DFT results

DFT-r2SCAN predicts that ZnRhSr2 (space group R3m, No. 160) has a cell length a of 4.344 Å, a cell parameter along the c axis of 23.88 Å, a mass per unit volume of 4.386 g/cm^3, an average nearest-neighbor distance ⟨d_NN⟩ of 2.860 Å and a min. NN distance for Rh of 2.508 Å.
MACE-MPA-0 (machine-learned potential) gives Co6Cu (space group C2/m) an arithmetic mean of the Voigt and Reuss shear moduli of 93.89 GPa, a VRH-averaged elastic modulus E of 242.0 GPa, a VRH Poisson's ratio of 0.289, a longitudinal wave velocity of the polycrystalline aggregate of 5.947 km s⁻¹, a polycrystalline transverse sound velocity of 3.240 km s⁻¹ and a θ_D^el of 482.9 K.
DFT-r2SCAN predicts that Ba2TaO4 (space group I4/mmm) (-1.6% uniaxial strain along [001]) has a mean atomic volume of 16 A^3/atom.
GW (G0W0 from PBEsol) gives CsCl-type CoSi (+1.6% strain along [001], no Poisson relaxation) a density of states N(E) averaged over approximately E_F ± 0.2 eV of 0.795 states/eV per atom and a spin polarisation near the Fermi level of -56.45 %.
DFT-r2SCAN gives MgTaRuPt (space group F-43m) a ΔH_f of -0.5 eV atom⁻¹.
PBEsol+DMFT gives CoSn2 (space group I4/mcm) a maximum long-time d-shell magnetic moment in the paramagnetic phase of 0.170 μ_B, a largest equal-time local magnetic moment of any d shell of 1.394 μ_B and a mass enhancement m*/m of 1.360.
DFT-r2SCAN predicts that FeZnZr2O6 (space group R3) has a mass per unit volume of 5.656 g/cm^3, an average nearest-neighbor distance ⟨d_NN⟩ of 2.049 Å, a cell length a of 5.401 Å, a cell parameter along the c axis of 13.93 Å and an average distance from the Zr site to its 6 nearest neighbors of 2.117 Å.
r2SCAN+D3(BJ) gives C2H4Sb4 (space group P2_1/c, No. 14) a cell length a of 3.623 Å, a unit cell dimension b of 16.51 Å, a cell parameter along the c axis of 12.34 Å, a mass per unit volume of 4.784 g/cm^3, an average nearest-neighbor distance ⟨d_NN⟩ of 1.909 Å and a lattice parameter β (conventional cell) of 104.4 deg.
DFT-PBEsol gives GaNiAuTi (space group F-43m, No. 216) a mean atomic volume of 14 A^3/atom.
MS0 gives VBaAsO6 (space group P-31m, No. 162) a ΔH_f of -2.4 eV atom⁻¹.
DFT-PBEsol predicts that UAgGa (space group P63/mmc) has a ΔH_f of 0.0 eV atom⁻¹.
SCAN+rVV10 predicts that Ti8CoPd3 (space group P4/mmm) (+3% biaxial strain in the (110) plane) has a magnetization M of 0.1 Bohr magnetons per atom.